Simulation summary

vdW-DF-cx gives scheelite-type LuVO4 in I41/a a calculated smallest direct gap of 2.555 eV. When LuVO4 (I41/amd) is measured, the band gap is 3.8 eV (single crystal).
hybrid DFT (HSE06) predicts that tetragonal ZrCrAl6 in P4/mmm has a calculated band gap of 0.00 eV.
SevenNet-l3i5 (machine-learned potential) predicts that tetragonal La3Mg4Y in P4/mmm has a shear modulus (Hill average) of 10.02 GPa, a Young's modulus (Hill average) of 27.58 GPa, an elastic constant C11 of 40.79 GPa, an elastic constant C12 of 35.37 GPa, an elastic constant C13 of 34.83 GPa and an elastic constant C33 of 42.77 GPa.
LAK predicts that monoclinic Ti8C2N3 in C2/m (under an applied pressure of 3 GPa) has a density of states within about 0.4 eV of the Fermi level of 0.492 states/eV per atom.
DFT (PBEsol) gives Fe3Zn in Immm a density of 8.354 g/cm³, a mean distance to the nearest neighbour of 2.425 Å, a lattice constant a of 2.910 Å, a lattice constant b of 4.002 Å, a lattice constant c of 7.951 Å and a shortest distance from Fe to another atom of 2.409 Å.
rev-vdW-DF2+U+SOC predicts that MnNiTe2O8 in P-3m1 (on the lattice of MnNiSe2O8) has a largest spin moment on one atom of 4.639 μB and a largest orbital moment on one atom, in size of 0.181 μB.
DFT-LDA predicts that tetragonal Ni3HgAl2 in P4/mmm has a density of states within about 0.2 eV of the Fermi level of 0.458 states/eV per atom.
DFT (PBEsol) predicts that SrRuTeO6 in P312 has a net moment of 0.22 μB/atom.
HSE06+D3(BJ) gives trigonal VWS3Se in P3m1 (under an applied pressure of 8 GPa) a density of states within about 0.4 eV of the Fermi level of 0.094 states/eV per atom, a spin polarisation near the Fermi level of -36.44 % and a largest spin moment on one atom of 1.008 μB.
vdW-DF2 predicts that rock salt SrO in Fm-3m has a calculated band gap of 3.42 eV. Measurements on it find a band gap of 5.8 eV.
HSE03 predicts that CrRu8 in I4/mmm has a lowest optical phonon at the zone centre (negative if imaginary) of 109.7 cm⁻¹.
DFT (PBEsol) gives tetragonal CoPtSi in P4/nmm (-0.75% strain applied along the [001] axis) a volume of 12.4 Å³/atom.